Calculated properties

a-SiCN:H with 39 at.% H (modeled as Si36N22C28H54), reaction Si-H + HBr → Si-Br + H2 of one molecule with one Si-H bond, one representative 1.49 Å bond, attacked Si coordinated by 2 H and 2 C, leaving H by 1 Si | r2SCAN+rVV10 (remark: the glass is a bond-switching model) | calculated gamma-point energy gap of the simulation cell before exposure to the molecule: 3.89 eV | calculated zone-centre energy gap of the cell before the neighbouring molecule reacts: 3.83 eV | calculated HOMO–LUMO gap of the transition-state cell at Γ: 2.32 eV | calculated Γ-point band gap of the product supercell: 3.90 eV
phosphosilicate glass (P/Si molar ratio 0.125, simulated as Si32P4O74), reaction P-O + H2 → P-H + H-O of one molecule with one P-O bond, for one 1.58 Å P–O bond chosen for a low-energy transition state, attacked P bonded to 4 O, leaving O bonded to 1 P and 1 Si with a bond angle of 143° | PBE0-D3(BJ) on r2SCAN+rVV10 geometries (remark: the glass is a bond-switching model) | calculated gamma-point energy gap of the simulation cell before exposure to the molecule: 7.79 eV | calculated zone-centre energy gap of the cell before the neighbouring molecule reacts: 7.82 eV | calculated Γ-point band gap of the product supercell: 7.74 eV
amorphous SiBCN with 8% H (modelled as Si28B24N54C8H10), reaction Si-N + HF → Si-F + H-N of one molecule with one Si-N bond, at one 1.86 Å bond picked for a low transition state, with the attacked Si bonded to 3 N and 1 C, and the leaving N to 3 Si at angles of 107° and 119° to the bond | PBE0-D3(BJ) on r2SCAN+rVV10 geometries (remark: the glass is a bond-switching model; this glass's gap and easiest reactions may be those of defects; the attacked bond doesn't fully break) | calculated HOMO–LUMO gap of the transition-state cell at Γ: 4.34 eV | calculated Γ-point band gap of the product supercell: 4.35 eV